At the PBE0-D3(BJ) on r²SCAN+rVV10 geometries level, the reaction Si-OH + HBr → Si-Br + H2O of one molecule with one Si-OH bond in non-crystalline SiO2 with 1 mol of OH per 6 mol of Si (simulation cell Si36O75H6) (for a single site chosen for its low-energy transition state, bond length 1.62 Å, the Si under attack bound to 4 O and the departing O to 1 H and 1 Si at 124° to that bond) (remark: not checked against measurements; the glass is a bond-switching model) shows a relative energy ΔE of the reactant complex (free gas + empty glass = 0) of -0.08 eV.
According to r²SCAN on r²SCAN+rVV10 geometries, the reaction S-S + HBr → S-Br + H-S of one molecule with one S-S bond in a-GeS2 (representative site, S–S bond 2.06 Å, attacked S bound to 1 S and 1 Ge, leaving S bound to 1 S and 1 Ge at 94° to the bond) (remark: not checked against measurements; a learned potential made the glass) has a relative energy ΔE of the reactant complex (free gas + empty glass = 0) of -0.15 eV.
At the r²SCAN+rVV10 level, the reaction Si-O + HF → Si-F + H-O of one molecule with one Si-O bond in amorphous Na2Si2O5 (at one 1.61 Å bond picked as typical, with the attacked Si bonded to 4 O, and the leaving O to 2 Si at an angle of 162° to the bond) (remark: not checked against measurements; a learned potential made the glass; other bonds change too; the search is unsure in glasses with a metal) shows a relative energy ΔE of the reactant complex (free gas + empty glass = 0) of -0.19 eV.
According to PBE0-D3(BJ) on r²SCAN+rVV10 geometries, the reaction Ge-Se + H2 → Ge-H + H-Se of one molecule with one Ge-Se bond in amorphous GeSe (at one 2.48 Å bond picked for a low transition state, with the attacked Ge bonded to 2 Se and 2 Ge, and the leaving Se to 2 Ge at an angle of 86° to the bond) (remark: not checked against measurements; a learned potential made the glass) has a relative energy ΔE of the reactant complex (free gas + empty glass = 0) of -0.03 eV.
According to r²SCAN on r²SCAN+rVV10 geometries, the reaction Si-O + NH3 → Si-NH2 + H-O of one molecule with one Si-O bond in a-HfSiO4 (one site chosen for a low-lying TS, bond length 1.59 Å, attacked Si neighbors: 4 O, leaving O neighbors: 1 Si + 1 Hf, Si–O–Hf angle: 117°) (remark: not checked against measurements; a learned potential made the glass; other bonds change too; the search is unsure in glasses with a metal) has a relative energy ΔE of the reactant complex (free gas + empty glass = 0) of -1.47 eV.
At the rev-vdW-DF2 on r²SCAN+rVV10 geometries level, the reaction Al-O + H2 → Al-H + H-O of one molecule with one Al-O bond in a-HfAl2O5 (one 1.73 Å bond screened for low product energy, nearest neighbours 4 O for the attacked Al and 3 Al for the leaving O, whose remaining bonds lie 116° and 125° from this one) (remark: not checked against measurements; a learned potential made the glass; the search is unsure in glasses with a metal) shows a relative energy ΔE of the reactant complex (free gas + empty glass = 0) of 0.57 eV.
According to PBE0-D3(BJ) on r²SCAN+rVV10 geometries, the reaction Si-Si + H2S → Si-SH + H-Si of one molecule with one Si-Si bond in hydrogenated amorphous silicon (a-Si:H) containing 10% hydrogen (H12Si108 supercell) (representative site, Si–Si bond 2.29 Å, attacked Si bound to 1 H and 3 Si, leaving Si bound to 4 Si at 103°, 113° and 123° to the bond) (remark: not checked against measurements; a learned potential made the glass; some cells of the glass have a lower form) has a relative energy ΔE of the reactant complex (free gas + empty glass = 0) of 0.10 eV.
According to r²SCAN+rVV10, the reaction Si-O + HF → Si-F + H-O of one molecule with one Si-O bond in a-CaMgSi2O6 (one site chosen for a low-lying TS, bond length 1.62 Å, attacked Si neighbors: 4 O, leaving O neighbors: 1 Si + 2 Mg, angles to the bond: 110°, 120°) (remark: not checked against measurements; a learned potential made the glass; other bonds change too; the search is unsure in glasses with a metal) has a relative energy ΔE of the reactant complex (free gas + empty glass = 0) of -0.58 eV.
At the r²SCAN+rVV10 level, the reaction Si-N + HCl → Si-Cl + H-N of one molecule with one Si-N bond in Si52N56H16 supercell representing Si-rich amorphous SiN:H with 13 at% H (one Si–N bond (1.76 Å) chosen for a low-lying TS, with 3 N and 1 Si around the attacked Si and 3 Si around the leaving N, whose other bonds lie at 106° and 117° to it) (remark: not checked against measurements; the glass is a bond-switching model) shows a relative energy ΔE of the reactant complex (free gas + empty glass = 0) of -0.43 eV.
At the r²SCAN on r²SCAN+rVV10 geometries level, the reaction Sn-O + NH3 → Sn-NH2 + H-O of one molecule with one Sn-O bond in amorphous SnO2 (at one 2.05 Å bond picked for a low transition state, with the attacked Sn bonded to 5 O, and the leaving O to 3 Sn at angles of 106° and 126° to the bond) (remark: not checked against measurements; a learned potential made the glass; other bonds change too; the search is unsure in glasses with a metal) shows a relative energy ΔE of the reactant complex (free gas + empty glass = 0) of -0.02 eV.
At the rev-vdW-DF2 on r²SCAN+rVV10 geometries level, the reaction Si-N + H2 → Si-H + H-N of one molecule with one Si-N bond in amorphous Si46N32C26H28 (SiCN:H, [H] = 21 at.%) (one 1.87 Å bond picked for low TS energy and forming Si–N–Si angles of 108° and 133°, with 3 N and 1 C on the attacked Si and 3 Si on the leaving N) (remark: not checked against measurements; the glass is a bond-switching model; this glass's gap and easiest reactions may be those of defects) shows a relative energy ΔE of the reactant complex (free gas + empty glass = 0) of 1.11 eV.
At the PBE0-D3(BJ) on r²SCAN+rVV10 geometries level, the reaction Si-O + H2 → Si-H + H-O of one molecule with one Si-O bond in a-La2Si2O7 (one site chosen for a low-lying TS, bond length 1.63 Å, attacked Si neighbors: 4 O, leaving O neighbors: 1 Si + 2 La, angles to the bond: 99°, 124°) (remark: not checked against measurements; a learned potential made the glass; other bonds change too; the search is unsure in glasses with a metal; includes a lasting rearrangement of the glass) shows a relative energy ΔE of the reactant complex (free gas + empty glass = 0) of 0.89 eV.
At the r²SCAN on r²SCAN+rVV10 geometries level, the reaction Ge-O + CH3OH → Ge-OCH3 + H-O of one molecule with one Ge-O bond in amorphous GeO2 (at one 1.76 Å bond picked as typical, with the attacked Ge bonded to 4 O, and the leaving O to 2 Ge at an angle of 116° to the bond) (remark: not checked against measurements; a learned potential made the glass) shows a relative energy ΔE of the reactant complex (free gas + empty glass = 0) of 0.31 eV.
According to r²SCAN+rVV10, the reaction As-As + HCl → As-Cl + H-As of one molecule with one As-As bond in amorphous As2Se3 (at one 2.55 Å bond picked for a low transition state, with the attacked As bonded to 2 Se and 1 As, and the leaving As to 1 Se and 2 As at angles of 85° and 101° to the bond) (remark: not checked against measurements; a learned potential made the glass) has a relative energy ΔE of the reactant complex (free gas + empty glass = 0) of -0.46 eV.
At the r²SCAN+rVV10 level, the reaction P=O + H2 → P(H)-OH of one molecule with one P=O bond in BPSG dielectric containing three boron and two phosphorus atoms per 14 silicon atoms (represented by Si28B6P4O75) (one typical 1.45 Å bond, attacked P center with r_P–O = 1.45/1.56/1.56/1.58 Å, O of P=O coordinated by 1 P) (remark: not checked against measurements; the glass is a bond-switching model) shows a relative energy ΔE of the reactant complex (free gas + empty glass = 0) of 0.27 eV.
According to r²SCAN+rVV10, the reaction C=C + HBr → C(Br)-CH of one molecule with one C=C bond in hydrogenated a-C containing 36 atom % H (C96H54 supercell) (at one 1.35 Å bond picked for a low transition state, with the attacked C bonded to 1 H and 2 C, and the double bond's other C to 1 H and 2 C at angles of 118° and 125° to the bond) (remark: not checked against measurements; the glass is a bond-switching model; the molecule is no longer intact at the start) has a relative energy ΔE of the reactant complex (free gas + empty glass = 0) of -0.78 eV.
At the rev-vdW-DF2 on r²SCAN+rVV10 geometries level, the reaction Al-N + NH3 → Al-NH2 + H-N of one molecule with one Al-N bond in amorphous Al3O3N (at one 1.92 Å bond picked as typical, with the attacked Al bonded to 2 O and 2 N, and the leaving N to 4 Al at angles of 100°, 101° and 113° to the bond) (remark: not checked against measurements; a learned potential made the glass; other bonds change too; the search is unsure in glasses with a metal; includes a lasting rearrangement of the glass) shows a relative energy ΔE of the reactant complex (free gas + empty glass = 0) of 1.76 eV.